First-principles data

1. Ga4SnS4(210) surface [Pa-3]: r2SCAN surface energy 0.69 J/m²
2. caesium hexafluorotantalate(01-12) surface [R-3]: r²SCAN+rVV10 surface energy 0.21 J/m²
3. Sc4AsTe3(010) surface [Cmmm]: r2SCAN surface energy 0.47 J/m²
4. Ti4GeB2N2(10-14) surface [P-6m2]: r2SCAN surface energy 2.17 J/m²
5. calcium metaniobate(0001) surface [P-3]: r²SCAN+U surface energy 0.79 J/m²
6. ThSi2 [P6/mmm], (10-11) surface: r2SCAN surface energy 0.97 J/m²
7. CsGaSb4(013) surface [Pnma]: r²SCAN+rVV10 surface energy 0.56 J/m²
8. Nb2VO4(110) surface [Pnnm]: r²SCAN+U surface energy 1.81 J/m²
9. Ti2V5C4N3(01-15) surface [R-3m]: r2SCAN surface energy 2.43 J/m²
10. Cs2TiSnW2O8(AsO4)2(11-2) surface [P1]: r2SCAN surface energy 0.43 J/m²
11. Mo2Si(211) surface [I4/mcm]: r2SCAN surface energy 2.45 J/m²
12. CdIn2Sn(100) surface [P4/mmm]: r2SCAN surface energy 0.38 J/m²
13. Cr3C2N [P-62m], (11-20) surface, no spin: r2SCAN surface energy 3.23 J/m²
14. LuCuZnAsP(01-12) surface [P3m1]: r2SCAN surface energy 0.75 J/m²
15. Rb2YScS4(01-15) surface [R-3m]: r2SCAN surface energy 0.44 J/m²
16. Li2Cu5S5 [P63/mmc], (0001) surface: r2SCAN surface energy 0.14 J/m²